DFT results

monoclinic InSn2SbO8 (space group C2/c)
functional: r2SCAN meta-GGA
K0: 189 GPa

cubic Ta6InSb (space group Pm-3)
functional: r2SCAN meta-GGA
K0: 190 GPa

hexagonal Sc2HfB6 (space group P6/mmm)
functional: r2SCAN meta-GGA
mean atomic volume: 10.0 Å³ per atom

titanium dioxide-II, carriers: both
functional: full matrix elements in PBEsol, on HSE06's bands
electron mobility calculated with full electron–phonon matrix elements: 8 cm2/V·s